First-principles data

Calculations on Ta_Hf in HZO in Pc, No. 7 (net spin 1 μB at charge -2 and 0 μB at charge -3) with r2SCAN + one-dimensional multiphonon theory with HSE06 coupling (remark: one charge is never the lowest (negative U); a lower electronic state was found; the carrier changes its orbital on the way; such values missed their lab check badly, and real capture can be far faster) yield a σn(T = 300 K) for direct multiphonon capture of an electron at a defect of charge -2 of 4.7e-21 cm².
With HSE06 + one-dimensional multiphonon theory, we obtain for a nearest-neighbor C_Si–C_Si pair in β-silicon nitride (net spin 1 μB at charge +1 and 0 μB at charge 0, in a metastable form at charge 0) (remark: the pair isn't bound at some charges; such values missed their lab check badly, and real capture can be far faster) a σp(T = 300 K) for direct multiphonon capture of a hole at a defect of charge 0 of 4.3e-15 cm², a σp(T = 150 K) for direct multiphonon capture of a hole at a defect of charge 0 of 5.9e-15 cm², a σp(T = 450 K) for direct multiphonon capture of a hole at a defect of charge 0 of 3.8e-15 cm², a hole trapping coefficient at room temperature via direct multiphonon emission, trap charge state 0 prior to capture of 5e-08 cm³/s and an apparent activation energy Eσ for hole capture at charge 0, from the cross-section near 300 K of -0.01 eV.
With HISS + one-dimensional multiphonon theory with HSE06 coupling, we obtain for a nearest-neighbor Cl_C–As_Si pair in 4H-silicon carbide (on the hexagonal site of C and the hexagonal site of Si, net spin 0 μB at charge 0 and 1 μB at charge -1) (remark: depends on the cell's size; the carrier changes its orbital on the way; such values missed their lab check badly, and real capture can be far faster) a σn(T = 300 K) for direct multiphonon capture of an electron at a defect of charge 0 of 2.1e-16 cm².
Calculations on a nearest-neighbor V_O–N_O pair in β-gallium oxide (on the O site with 4 Ga neighbours at a mean 2.01 Å and the O site with 4 Ga neighbours at a mean 2.01 Å, net spin 1 μB at charge +2 and 0 μB at charge +1, in a metastable form at charge +2) with DD-r2SCAN + one-dimensional multiphonon theory with HSE06 coupling (remark: the host also self-traps holes; from an extrapolated curve; the repulsion is overstated; such values missed their lab check badly, and real capture can be far faster) yield a σp(T = 300 K) for direct multiphonon capture of a hole at a defect of charge +1 of 5.7e-20 cm².
With DD-r2SCAN + one-dimensional multiphonon theory with HSE06 coupling, we obtain for a nearest-neighbor H_i–Si_Ga pair in gallium nitride (net spin 1 μB at charge +1 and 0 μB at charge 0) (remark: one charge is never the lowest (negative U); the pair isn't bound at some charges; from an extrapolated curve; such values missed their lab check badly, and real capture can be far faster) a σp(T = 300 K) for direct multiphonon capture of a hole at a defect of charge 0 of 1.5e-15 cm².
With r2SCAN + one-dimensional multiphonon theory with HSE06 coupling, we obtain for a nearest-neighbor Ga_Si–Au_Si pair in silicon (net spin 1 μB at charge -1 and 0 μB at charge -2) (remark: one charge would lose its carrier to a band; from an extrapolated curve; such values missed their lab check badly, and real capture can be far faster) a σn(T = 300 K) for direct multiphonon capture of an electron at a defect of charge -1 of 2.5e-20 cm².
With HSE06 + one-dimensional multiphonon theory, we obtain for a nearest-neighbor Si_Ga–Li_Zn pair in IGZO in P2/m, No. 10 (with its cations ordered, net spin 1 μB at charge +1 and 0 μB at charge 0) (remark: from an extrapolated curve; such values missed their lab check badly, and real capture can be far faster) a σp(T = 300 K) for direct multiphonon capture of a hole at a defect of charge 0 of 1.4e-18 cm², a σp(T = 150 K) for direct multiphonon capture of a hole at a defect of charge 0 of 3e-20 cm², a σp(T = 450 K) for direct multiphonon capture of a hole at a defect of charge 0 of 6.5e-18 cm², a hole trapping coefficient at room temperature via direct multiphonon emission, trap charge state 0 prior to capture of 1.1e-11 cm³/s and an apparent activation energy Eσ for hole capture at charge 0, from the cross-section near 300 K of 0.12 eV.
Calculations on a nearest-neighbor W_Hf–Si_Hf pair in monoclinic hafnium oxide (net spin 0 μB at charge +2 and 1 μB at charge +1) with r2SCAN + one-dimensional multiphonon theory with HSE06 coupling (remark: from an extrapolated curve; other routes probably dominate; such values missed their lab check badly, and real capture can be far faster) yield a σn(T = 300 K) for direct multiphonon capture of an electron at a defect of charge +2 of 5.2e-17 cm².